Computed values

Cu3Mn4VTe8 (space group P-42m) | r²SCAN+rVV10 | density 5.83 g/cm³ | energy above competing phases 43 meV/atom | cohesive energy 3.58 eV/atom
ScInS2 (space group #194) | r2SCAN | density 4.13 g/cm³ | energy above competing phases 42 meV/atom | cohesive energy 4.59 eV/atom